Calculated properties

Formula; Space group; Theory; Result
La₄Rh₂Pd; I-42d; r2SCAN; "number of electrons in occupied 5d states per La atom 2.1; centroid of the occupied La 5d PDOS (EF = 0) -2.11 eV; number of electrons in occupied 4f states per La atom 0.2; centroid of the occupied La 4f PDOS (EF = 0) -2.11 eV; number of electrons in occupied 4d states per Rh atom 8.3; centroid of the occupied Rh 4d PDOS (EF = 0) -2.51 eV"
Mn₂MoAl; P4/mmm; r2SCAN; "number of electrons in occupied 3d states per Mn atom 5.7; centroid of the occupied Mn 3d PDOS (EF = 0) -2.86 eV; number of electrons in occupied 4d states per Mo atom 5.4; centroid of the occupied Mo 4d PDOS (EF = 0) -2.61 eV; number of electrons in occupied 3p states per Al atom 2.6; centroid of the occupied Al 3p PDOS (EF = 0) -3.45 eV"
BaPdAs; P6₃/mmc; r²SCAN+rVV10; "number of electrons in occupied 4p states per As atom 4.3; centroid of the occupied As 4p PDOS (EF = 0) -2.24 eV"
RbTl₂PaCl₈; P2/m; r²SCAN+rVV10; "number of electrons in occupied 4p states per Rb atom 6.0; band center ε_4p − E_VBM of occupied Rb states -9.36 eV; number of electrons in occupied 6s states per Tl atom 1.9; band center ε_6s − E_VBM of occupied Tl states -3.08 eV; number of electrons in occupied 6p states per Tl atom 0.7; number of electrons in occupied 6d states per Pa atom 2.5"
Mo₃Rh₂Pt₂; P-1; r2SCAN; "number of electrons in occupied 4d states per Mo atom 5.1; centroid of the occupied Mo 4d PDOS (EF = 0) -2.83 eV; number of electrons in occupied 4d states per Rh atom 8.2; centroid of the occupied Rh 4d PDOS (EF = 0) -3.05 eV; number of electrons in occupied 5d states per Pt atom 8.8; centroid of the occupied Pt 5d PDOS (EF = 0) -4.23 eV"
Ni₇(TeO₃)₆Cl₂; R-3; r²SCAN+U; "number of electrons in occupied 3p states per Cl atom 5.6; band center ε_3p − E_VBM of occupied Cl states -2.93 eV; number of electrons in occupied 2p states per O atom 5.1; band center ε_2p − E_VBM of occupied O states -3.03 eV"
K₃Bi₂PuS₆; C2/m; r²SCAN+rVV10; "number of electrons in occupied 5f states per Pu atom 5.3; band center ε_5f − E_VBM of occupied Pu states -0.55 eV; number of electrons in occupied 3p states per S atom 4.8; band center ε_3p − E_VBM of occupied S states -2.75 eV"
Zr₂RhPd₅; Pbam; r2SCAN; "number of electrons in occupied 4d states per Zr atom 2.8; centroid of the occupied Zr 4d PDOS (EF = 0) -3.01 eV; number of electrons in occupied 4d states per Rh atom 8.4; centroid of the occupied Rh 4d PDOS (EF = 0) -2.25 eV; number of electrons in occupied 4d states per Pd atom 9.3; centroid of the occupied Pd 4d PDOS (EF = 0) -3.09 eV"
Na₂MnP₂O₇ (sodium manganese pyrophosphate); P-1; r²SCAN+U; "number of electrons in occupied 3d states per Mn atom 5.2; band center ε_3d − E_VBM of occupied Mn states -1.88 eV; number of electrons in occupied 3p states per P atom 1.1; band center ε_3p − E_VBM of occupied P states -6.26 eV; number of electrons in occupied 2p states per O atom 5.1; band center ε_2p − E_VBM of occupied O states -3.92 eV"
BaSnGeO5; C2/c; r2SCAN; "number of electrons in occupied 4s states per Ge atom 0.5; band center ε_4s − E_VBM of occupied Ge states -6.82 eV; number of electrons in occupied 4p states per Ge atom 1.0; band center ε_4p − E_VBM of occupied Ge states -3.61 eV; number of electrons in occupied 2p states per O atom 5.1; band center ε_2p − E_VBM of occupied O states -1.89 eV"
Bi₂₅VO₄₀; C2; r2SCAN; "number of electrons in occupied 2p states per O atom 5.0; band center ε_2p − E_VBM of occupied O states -2.80 eV"
Ba₂In₃Al₄Sn; P-4m2; r2SCAN; "number of electrons in occupied 5p states per Ba atom 6.0; centroid of the occupied Ba 5p PDOS (EF = 0) -14.17 eV; number of electrons in occupied 5s states per In atom 1.1; centroid of the occupied In 5s PDOS (EF = 0) -6.08 eV; number of electrons in occupied 5p states per In atom 2.5; centroid of the occupied In 5p PDOS (EF = 0) -2.92 eV"
YScPtZn; F-43m; r2SCAN; "number of electrons in occupied 3d states per Zn atom 9.9; centroid of the occupied Zn 3d PDOS (EF = 0) -7.49 eV"
ordered AgHg₀.₅Cd₀.₅F₄; F222; r2SCAN; "number of electrons in occupied 2p states per F atom 5.7; band center ε_2p − E_VBM of occupied F states -3.07 eV"
NaH₄I; Immm; r²SCAN+rVV10; "number of electrons in occupied 1s states per H atom 1.0; band center ε_1s − E_VBM of occupied H states -5.42 eV; number of electrons in occupied 5p states per I atom 5.8; band center ε_5p − E_VBM of occupied I states -0.68 eV"
KBa₂V₂F₁₁; C2/m; r²SCAN+U; "number of electrons in occupied 2p states per F atom 5.7; band center ε_2p − E_VBM of occupied F states -4.69 eV"